Computed values

Task: estimate the r2SCAN with semicore states result for an O atom (bonded to 2 In and 2 Zn at 1.99 to 2.36 Å) in amorphous phase of In-Ga-Zn-O with 5:1:6 cation stoichiometry (sample 4, generated by quenching, no defect introduced) (remark: such values missed their lab check; a learned potential made the glass).
Answer: C_Q(¹⁷O) 3.19 MHz

Q: What does rev-vdW-DF2//r2SCAN+rVV10 give for atomic Br adsorbed on Si(100)-(2×1), with one OH and one H on each dimer, and every OH on the same side of the row (coverage 0.85 per nm²) (remark: not checked against measurements; a self-trapped state could be lower; the gap nearly closes, so it's sensitive to the cell and method)?
A: The adsorption energy E$_{ads}$ (negative = exothermic) is -1.65 eV and the adsorption energy E$_{ads}$, with ½ E(Br$_{2}$) as the adsorbate reference is -0.40 eV.

Q: What does r2SCAN-D4//PBE0-D3(BJ) give for the gas-phase reaction SiH2(NHtBu)2 → SiH(NHtBu) + tBuNH2 (remark: not checked against measurements)?
A: The ΔH(298 K) of reaction is 218.7 kJ mol⁻¹.

Q: What does PBE0-D3(BJ)//ωB97X-D3(BJ) give for the gas-phase protolysis Mo(CH2CHCH2)Cp(CO)2 + HCl → Mo(CH2CHCH2)Cl(CO)2 + CpH (remark: the same calculation in ωB97M-V missed its lab check on transition metals' reaction enthalpies)?
A: The molar reaction enthalpy Δ$_{r}$H at T = 298 K is 109.9 kJ mol⁻¹.

Task: estimate the ωB97X-D3(BJ) result for gaseous SiH(OSiH3)3.
Answer: dipole moment μ 0.90 D

Task: estimate the scalar-relativistic r2SCAN result for the Xe–La pair (neutral atoms, isolated) (putative electronic ground state).
Answer: energy separation of the two lowest-lying electronic configurations found at an internuclear distance of 0.35 Å 0.70 eV, energy separation of the two lowest-lying electronic configurations found at an internuclear distance of 0.4 Å 0.95 eV, energy separation of the two lowest-lying electronic configurations found at an internuclear distance of 0.5 Å 0.73 eV, energy separation of the two lowest-lying electronic configurations found at an internuclear distance of 0.7 Å 0.08 eV, energy separation of the two lowest-lying electronic configurations found at an internuclear distance of 0.8 Å 0.52 eV and energy separation of the two lowest-lying electronic configurations found at an internuclear distance of 0.9 Å 0.04 eV

Task: estimate the ωB97M-V/SMD//B3LYP-D4 result for TS1 (Si(OSiH$_{3}$)(OH)$_{2}$-OSiH$_{3}$ + HCl, Si–O cleavage, SiO$_{2}$ cluster model, aq.) (3 further explicit waters, etchant at 1 mol/L, its parts already together, associative path; at this point: Si-Cl forms and 2 H transfers).
Answer: Si–O(leaving group) Wiberg bond index 0.44, q$_{IAO}$(central Si) 1.78 e, IAO charge q(O) of the leaving atom -0.88 e and Si-Cl WBO (bond being formed) 0.55

Task: estimate the DD-r2SCAN result for the V$_\text{O}$ defect in monoclinic zirconia (4-fold Zr-coordinated O site, mean distance 2.21 Å, total magnetic moment 1 μB for q = +1 and 0 μB for q = 0, metastable configuration for q = +1) (remark: the host also self-traps holes; such values missed their lab check).
Answer: vertical optical emission energy, defect to valence band, charge 0 before capture 3.19 eV and vertical optical transition energy for hole ionization at q = +1 5.00 eV

Task: estimate the vdW-DF2 result for XeF$_{2}$ adsorbate on a distorted, bare cubic TaN(100) slab (coverage 0.65 per nm², reacted: split into Xe (on Ta) and 2 × F (on Ta), 2 Xe-F bonds opened) (remark: the thin slab distorts; the surface is metastable, as it has a lower form).
Answer: shortest bond from adsorbate F to surface Ta 1.95 Å

Q: What does LAK on r2SCAN geometries give for Sn-doped GaAs (F-43m, 3.4×10²⁰ cm⁻³, 1.56% of Ga sites substituted) (periodic charge-neutral doping, pristine r2SCAN lattice constants, SOC not included) (remark: the same calculation in HSE06 missed its lab check)?
A: The optical bandgap increase with E$_{F}$ raised rigidly in the undoped host bands to give the same electron count is 0.524 eV, the rigid-band electron optical effective mass of the undoped host at equal carrier density is 0.191 mₑ and the unscreened plasma frequency ħω_p (rigid-band model of the undoped host, same electron density) is 1.58 eV.

Q: What does HSE06 on r2SCAN geometries give for an O atom (bonded to 1 In and 3 Zn; 3.55 Å from the defect) at an O vacancy (charge 0; the missing O was bonded to 1 In and 3 Zn; nearest metals In at 1.9 Å, Zn at 2.0 Å, Zn at 2.5 Å, Zn at 2.6 Å and Zn at 3.3 Å) in amorphous In-Zn oxide (In:Zn = 1:2) (remark: such values missed their lab check; a learned potential made the glass; the structure isn't a minimum in HSE06; includes a lasting rearrangement of the glass)?
A: The C_Q(¹⁷O) is -1.81 MHz.

Task: estimate the ωB97M(2)//PBE0-D3(BJ) result for the gas-phase reaction Ge(OiPr)2 → Ge(OH)(OiPr) + propene (remark: not checked against measurements).
Answer: ΔH(298 K) of reaction 63.0 kJ mol⁻¹

Q: What does optB88-vdW//rev-vdW-DF2 give for a layer of adsorbed SiH on Si-terminated TiSi(210) (lattice parameters b < c < a) (lateral cell area: 0.97 nm²) (remark: not checked against measurements; at best metastable in rev-vdW-DF2)?
A: The average formation energy per adsorbate with respect to SiH$_{4}$ and H$_{2}$ gases, 16.4 adsorbates/nm² is 0.13 eV.

Task: estimate the r2SCAN result for an O atom (neighbours Ga at 1.85 Å (which has 4 O), Zn at 2.01 Å (4 O), Ga at 2.09 Å (5 O), Zn at 2.21 Å (5 O); 3.75 Å from the defect) at an O vacancy (charge 0; the missing O was bonded to 2 In and 1 Zn; nearest metals In at 1.8 Å, In at 1.8 Å, Zn at 2.9 Å, Zn at 3.4 Å and Ga at 3.6 Å) in amorphous InGaZnO4 (remark: such values missed their lab check; a learned potential made the glass).
Answer: C_Q(¹⁷O) -4.37 MHz and electric field gradient asymmetry parameter 0.63

Q: What does transition-state theory on HSE06-D3(BJ)//r2SCAN+rVV10 give for the reaction [C5H7O2]* + Ru(dmpd)2 → dmpd* + [C5H7O2]Ru(dmpd) (Ru(dmpd)2 = bis(2,4-dimethylpentadienyl)ruthenium) at a full inhibitor layer of acetylacetone (enol) (bound by Hacac + NH2* → C5H7O2* + NH3; 3.4 per nm²), less one molecule per cell, on amorphous Si$_{3}$N$_{4}$ with 4.3×10¹⁴ cm⁻² NH$_{2}$ and 4.3×10¹⁴ cm⁻² NH (surface cell area 1.16 nm², p = 10 Pa) (remark: not checked against measurements; from a constrained structure, not a true saddle; its edge-sharing tetrahedra may be unusually reactive; one patch of a glass that a learned potential made; the slab has a lower form; with estimated vibrations)?
A: The log10 of the rate constant from the adsorbed state in s⁻¹ at 250 °C is -59.0.

Task: estimate the r2SCAN+rVV10 result for the band of the antisymmetric C-H stretch of CH3 bonded to Si (6 modes per cell) at the reacting site after the step SiMe3(NMe2) → SiMe3* + NMe2* on HfO$_{2}$($\bar{1}$11) (monoclinic, clean surface) (A$_{cell}$ = 1.3 nm²) (remark: such values missed their lab check in r2SCAN+rVV10; the product may have lower forms).
Answer: harmonic wavenumber of the lowest mode in the band 3078 cm⁻¹ and harmonic wavenumber of the highest mode in the band 3118 cm⁻¹